Computed values

Compound	System	Theory	Remark	Reaction energy (final less initial state) [eV]
SiO2 on (001)-oriented Si (structure model 2)	Si dangling bond (backed by three Si, a centre of the Pb family) near the interface, 1.2 Å into the Si from interface 2, total charge 0, reaction: Si-H + H2O → Si-OH + H2	DFT-HSE06	one path at one site in one model; not checked against measurements	-0.22
a Si dangling bond (backed by two Ge and one O) near the interface of HfO2/SiO2 on Si0.75Ge0.25(001) strained to Si	0.4 Å into the Si0.75Ge0.25 from interface 4, the lower (001) face of Si0.75Ge0.25 against SiO2, total charge 0, reaction: among the atoms of Si-H + HCl, a step that breaks Si-H, O-H and Hf-Cl and forms Si-Cl and H-H	RPBE	one path at one site in one model; the products have a lower arrangement; not checked against measurements	1.02
an O vacancy near the interface of amorphous SiO2 on amorphous InGaZnO4 (model 2)	0.5 Å into the amorphous InGaZnO4 from interface 2, total charge 0, reaction: among the atoms of the O vacancy + H2, a step that breaks In-Si, Zn-O and H-H and forms In-O, In-O, In-O, In-H, Zn-O, Zn-O and Si-H	HISS	one path at one site in one model; not checked against measurements	-0.97
unsaturated bond on a Si atom bonded to three N atoms, close to the interface of Si3N4 on the polar faces of GaN	5.1 Å into the amorphous Si3N4 from interface 2, the N face, (000-1), of GaN against Si3N4, total charge 0, reaction: Si-H + H′2 → Si-H′ + HH′	r²SCAN+rVV10	one path at one site in one model; not checked against measurements	0.00
normal As-As bond close to the interface between Al2O3 and the As-terminated In0.5Ga0.5As(001) surface	1.2 Å into the In0.5Ga0.5As from interface 1, the upper As-terminated (001) face of In0.5Ga0.5As against Al2O3, total charge 0, reaction: among the atoms of As-As + H2O, a step that breaks As-Al and O-H and forms As-H	HISS	one path at one site in one model; not checked against measurements	-0.52